Simulation summary

Calculations on Tl₂ScPuSe₄ [P2/m] with r2SCAN+rVV10 yield a Tl 6s orbital occupancy per atom of 1.9, a barycentre of the filled part of the Tl 6s band referenced to the valence band edge Ev of -4.98 eV, a Tl 6p orbital occupancy per atom of 0.9, a Sc 3d orbital occupancy per atom of 1.6, a Pu 6d orbital occupancy per atom of 2.1 and a Pu 5f orbital occupancy per atom of 5.3. With r2SCAN meta-GGA, we obtain for Mg₂Ga₂Al₃ [C2/m] a Ga 4s orbital occupancy per atom of 1.2, an occupied Ga 4s band center relative to the Fermi level of -6.70 eV, a Ga 4p orbital occupancy per atom of 2.8, an occupied Ga 4p band center relative to the Fermi level of -3.36 eV, an Al 3p orbital occupancy per atom of 2.3 and an occupied Al 3p band center relative to the Fermi level of -3.94 eV. With r2SCAN meta-GGA, we obtain for Hf₃Cu₄Si₆ [I4/mmm] a Hf 5d orbital occupancy per atom of 3.4, an occupied Hf 5d band center relative to the Fermi level of -2.94 eV, a Cu 3d orbital occupancy per atom of 9.7, an occupied Cu 3d band center relative to the Fermi level of -4.19 eV, a Si 3p orbital occupancy per atom of 3.0 and an occupied Si 3p band center relative to the Fermi level of -4.00 eV. With r2SCAN+rVV10, we obtain for ZnC₂S₂O₆F₆ [R3̄] an O 2p orbital occupancy per atom of 4.9, a barycentre of the filled part of the O 2p band referenced to the valence band edge Ev of -2.96 eV, a F 2p orbital occupancy per atom of 5.2 and a barycentre of the filled part of the F 2p band referenced to the valence band edge Ev of -4.91 eV. Calculations on Cu₂HgSnTe₂S₂ [Fmm2] with r2SCAN+rVV10 yield a Cu 3d orbital occupancy per atom of 9.8, an occupied Cu 3d band center relative to the Fermi level of -2.26 eV, a Hg 5d orbital occupancy per atom of 10, an occupied Hg 5d band center relative to the Fermi level of -7.42 eV, a Sn 5s orbital occupancy per atom of 1.4 and an occupied Sn 5s band center relative to the Fermi level of -8.62 eV. Calculations on Ba₃Ag₂Ga₄ [C2/m] with r2SCAN meta-GGA yield a Ba 5p orbital occupancy per atom of 6.0, an occupied Ba 5p band center relative to the Fermi level of -13.87 eV, an Ag 4d orbital occupancy per atom of 9.8, an occupied Ag 4d band center relative to the Fermi level of -4.99 eV, a Ga 4s orbital occupancy per atom of 1.4 and an occupied Ga 4s band center relative to the Fermi level of -6.09 eV. With r2SCAN meta-GGA, we obtain for Ba₂Ga₃Sn [Pmm2] a Ba 5p orbital occupancy per atom of 6.0, an occupied Ba 5p band center relative to the Fermi level of -13.88 eV, a Ga 4s orbital occupancy per atom of 1.2, an occupied Ga 4s band center relative to the Fermi level of -6.55 eV, a Ga 4p orbital occupancy per atom of 2.6 and an occupied Ga 4p band center relative to the Fermi level of -2.37 eV. Calculations on BaZr(BO3)2 [R-3c] with r2SCAN meta-GGA yield a Ba 5p orbital occupancy per atom of 5.9, a barycentre of the filled part of the Ba 5p band referenced to the valence band edge Ev of -10.55 eV, a Zr 4d orbital occupancy per atom of 1.8, a barycentre of the filled part of the Zr 4d band referenced to the valence band edge Ev of -3.70 eV, a B 2p orbital occupancy per atom of 1.0 and a barycentre of the filled part of the B 2p band referenced to the valence band edge Ev of -4.35 eV. Calculations on KUH₂Br₈ [P1̄] with r2SCAN+rVV10 yield a K 3p orbital occupancy per atom of 6.0, a barycentre of the filled part of the K 3p band referenced to the valence band edge Ev of -12.41 eV, a U 6d orbital occupancy per atom of 2.5, a U 5f orbital occupancy per atom of 2.8, a barycentre of the filled part of the U 5f band referenced to the valence band edge Ev of -0.86 eV and a H 1s orbital occupancy per atom of 0.5. Calculations on IrCu7Zn3 [Cm] with r2SCAN meta-GGA yield an Ir 5d orbital occupancy per atom of 8.4, an occupied Ir 5d band center relative to the Fermi level of -2.76 eV, a Cu 3d orbital occupancy per atom of 9.8, an occupied Cu 3d band center relative to the Fermi level of -3.10 eV, a Zn 3d orbital occupancy per atom of 10 and an occupied Zn 3d band center relative to the Fermi level of -7.60 eV. With r2SCAN meta-GGA, we obtain for Sr₄Si₂O₇F₂ [P2₁/c] a Si 3p orbital occupancy per atom of 0.9, a barycentre of the filled part of the Si 3p band referenced to the valence band edge Ev of -3.18 eV, an O 2p orbital occupancy per atom of 5.2, a barycentre of the filled part of the O 2p band referenced to the valence band edge Ev of -1.72 eV, a F 2p orbital occupancy per atom of 5.8 and a barycentre of the filled part of the F 2p band referenced to the valence band edge Ev of -3.28 eV. Calculations on KCd₂P₃O₁₀ [P2₁/m] with r2SCAN meta-GGA yield an O 2p orbital occupancy per atom of 5.1 and a barycentre of the filled part of the O 2p band referenced to the valence band edge Ev of -2.92 eV. Calculations on CeTeCl [Pnma] with r2SCAN+rVV10 yield a Ce 5d orbital occupancy per atom of 1.7, a Ce 4f orbital occupancy per atom of 1.2, a barycentre of the filled part of the Ce 4f band referenced to the valence band edge Ev of -0.21 eV, a Te 5s orbital occupancy per atom of 1.7, a barycentre of the filled part of the Te 5s band referenced to the valence band edge Ev of -10.38 eV and a Te 5p orbital occupancy per atom of 4.5. Calculations on Y₂SeS [R3̄m] with r2SCAN meta-GGA yield an Y 4d orbital occupancy per atom of 2.2, a Se 4p orbital occupancy per atom of 4.7, an occupied Se 4p band center relative to the Fermi level of -4.91 eV, a S 3p orbital occupancy per atom of 4.6 and an occupied S 3p band center relative to the Fermi level of -5.79 eV. With r2SCAN meta-GGA, we obtain for DyHg [Pm-3m] a Dy 5d orbital occupancy per atom of 2.4, an occupied Dy 5d band center relative to the Fermi level of -2.20 eV, a Hg 5d orbital occupancy per atom of 9.8 and an occupied Hg 5d band center relative to the Fermi level of -7.83 eV. With r2SCAN meta-GGA, we obtain for Ti3Mo3B4 [Amm2] a Ti 3d orbital occupancy per atom of 2.8, an occupied Ti 3d band center relative to the Fermi level of -1.93 eV, a Mo 4d orbital occupancy per atom of 5.2, an occupied Mo 4d band center relative to the Fermi level of -2.85 eV, a B 2p orbital occupancy per atom of 2.5 and an occupied B 2p band center relative to the Fermi level of -3.71 eV.